First-principles data

Within HSE06 hybrid DFT, Ru$_{3}$Sb$_{2}$Zr$_{2}$ (01$\bar{1}$5) (R3m, rhombohedral) (top layer Zr, then Ru and Sb, from the bulk band edges) is found to have a CBM depth below vacuum of 2.16 eV.

Within HSE06 hybrid DFT, Ba$_{2}$FeS$_{5}$Sb (100) (Pnma, orthorhombic) (top layer S, then Sb, from the bulk band edges) is found to have a CBM depth below vacuum of 4.04 eV.

Within r2SCAN meta-GGA, Al$_{4}$O$_{8}$Si (20$\bar{1}$) (C2/m, monoclinic) (top layer O, then Al, from the bulk band edges) is found to have a CBM depth below vacuum of 3.94 eV.

triclinic O$_{7}$Sr$_{2}$V$_{2}$ (001) (top layer O, then SrO$_{3}$, from the bulk band edges) was studied in HSE06 hybrid DFT, where its CBM depth below vacuum equals 2.40 eV.

Within r2SCAN meta-GGA, the (111) surface of Gd5Y3O12 (I212121) (ending in 3 O over 3 O and 3 O, from the bulk band edges) is found to have a CBM depth below vacuum of 1.77 eV.

Within r2SCAN meta-GGA, CuLaMgP$_{2}$ (11$\bar{2}$0) (P3m1, trigonal) (top layer CuLaMgP2, then CuLaMgP2, from the bulk band edges) is found to have a CBM depth below vacuum of 3.03 eV.

Within HSE06 hybrid DFT, spinel CdO$_{4}$Rh$_{2}$ (111) (top layer half a plane of Rh, then Cd, from the bulk band edges) is found to have a CBM depth below vacuum of 1.73 eV.

C$_{7}$H$_{12}$Li$_{2}$O$_{11}$S (001) (P$\bar{1}$, triclinic) (top layer 2 H, then half a plane of H and 2 O, from the bulk band edges) was studied in r²SCAN+rVV10, where its CBM depth below vacuum equals 2.06 eV.

AlO$_{4}$V (100) (C222$_{1}$, orthorhombic) (top layer Al, then 2 O, from the bulk band edges) was studied in r2SCAN meta-GGA, where its CBM depth below vacuum equals 4.64 eV.

Within HSE06 hybrid DFT, the (311) surface of Cu2ZnO4 (Fd-3m) (ending in 3 O over O, from the bulk band edges) is found to have a CBM depth below vacuum of 5.87 eV.

Within HSE06 hybrid DFT, hexagonal InO$_{3}$Y (10$\bar{1}$0) (P6$_{3}$cm, hexagonal) (top layer O, then YInO, O and InO3Y, from the bulk band edges) is found to have a CBM depth below vacuum of 2.64 eV.

Bi$_{4}$Nb$_{2}$O$_{11}$ (101) (P$\bar{1}$, triclinic) (top layer 2 O (out of BiO$_{2}$), then Bi (out of BiO$_{2}$) and Bi, from the bulk band edges) was studied in HSE06 hybrid DFT, where its CBM depth below vacuum equals 2.70 eV.

P$_{2}$S$_{6}$Sr$_{2}$ (100) (P2$_{1}$/c, monoclinic) (top layer S, then S and Sr, from the bulk band edges) was studied in r2SCAN meta-GGA, where its CBM depth below vacuum equals 2.51 eV.

Cu$_{2}$SSiTe$_{3}$Zn (11$\bar{1}$) (Cm, monoclinic) (top layer Te, then Si, from the bulk band edges) was studied in r2SCAN meta-GGA, where its CBM depth below vacuum equals 4.53 eV.

Within HSE06 hybrid DFT, the (01-1) surface of K2Cu3(SeO3)4 (P-1) (ending in O over Se, from the bulk band edges) is found to have a CBM depth below vacuum of 3.46 eV.

The (10-1) surface of Mg2TaN3 (C2/m) (ending in Mg2TaN3 over Mg2TaN3, from the bulk band edges) was studied in r2SCAN meta-GGA, where its CBM depth below vacuum equals 2.97 eV.

barite-type BaBeF$_{4}$ (100) (top layer Ba, then F, from the bulk band edges) was studied in r2SCAN meta-GGA, where its CBM depth below vacuum equals -1.48 eV.

The (001) surface of Al2GeS (I-42d) (ending in half a plane of Al over GeS, from the bulk band edges) was studied in HSE06 hybrid DFT, where its CBM depth below vacuum equals 4.25 eV.

Within r2SCAN meta-GGA, EuKNaNbO$_{5}$ (100) (P4/nmm, tetragonal) (top layer 2 O, then KNaEuNbO, from the bulk band edges) is found to have a CBM depth below vacuum of 3.20 eV.

Within r²SCAN+U, the (110) surface of Ce2NCl3 (Ibam) (ending in half a plane of Cl over Cl, from the bulk band edges) is found to have a CBM depth below vacuum of 2.82 eV.

Au$_{3}$TaTe$_{4}$ (110) (P$\bar{4}$3m, cubic) (top layer half a plane of Au$_{2}$Te$_{2}$, then AuTaTe$_{2}$, from the bulk band edges) was studied in HSE06 hybrid DFT, where its CBM depth below vacuum equals 2.91 eV.

The (01-12) surface of SrCaF4 (R-3m) (ending in 2 F over SrCa, from the bulk band edges) was studied in r2SCAN meta-GGA, where its CBM depth below vacuum equals 0.62 eV.

Within HSE06 hybrid DFT, the (100) surface of Rb2MoS4 (Pnma) (ending in RbS2 over S, half a plane of Mo and Rb, from the bulk band edges) is found to have a CBM depth below vacuum of 3.90 eV.

Within r²SCAN+rVV10, the (001) surface of MgPSeS2 (C2/m) (ending in Se over 2 S, from the bulk band edges) is found to have a CBM depth below vacuum of 3.75 eV.

AsBePSi (001) (Cc, monoclinic) (top layer half a plane of AsP, then BeSi, from the bulk band edges) was studied in r2SCAN meta-GGA, where its CBM depth below vacuum equals 4.41 eV.

Within HSE06 hybrid DFT, sulvanite-type Cu$_{3}$Te$_{4}$V (100) (top layer half a plane of Cu, then 2 Te, from the bulk band edges) is found to have a CBM depth below vacuum of 3.51 eV.

Within r²SCAN+rVV10, the (101) surface of Ba3Sb4 (Fdd2) (ending in Sb over Sb and 2 Ba, from the bulk band edges) is found to have a CBM depth below vacuum of 3.16 eV.

CuGaSeTe (11$\bar{1}$) (Cc, monoclinic) (top layer Se, then Ga, from the bulk band edges) was studied in HSE06 hybrid DFT, where its CBM depth below vacuum equals 4.08 eV.

CuF$_{2}$O$_{3}$W (001) (P2$_{1}$/m, monoclinic) (top layer half a plane of Cu, then 2 F, from the bulk band edges) was studied in r2SCAN meta-GGA, where its CBM depth below vacuum equals 6.41 eV.

Ag$_{2}$GeO$_{3}$ (011) (P2$_{1}$2$_{1}$2$_{1}$, orthorhombic) (top layer Ag, then half a plane of Ag and O, from the bulk band edges) was studied in r2SCAN meta-GGA, where its CBM depth below vacuum equals 4.40 eV.

Within r²SCAN+rVV10, AgCuIn$_{2}$Se$_{2}$Te$_{2}$ (110) (C2, monoclinic) (top layer Te, then In, from the bulk band edges) is found to have a CBM depth below vacuum of 4.84 eV.

Within r2SCAN meta-GGA, Hf$_{3}$O$_{8}$Ti (101) (I$\bar{4}$2m, tetragonal) (top layer O, then Hf, from the bulk band edges) is found to have a CBM depth below vacuum of 2.52 eV.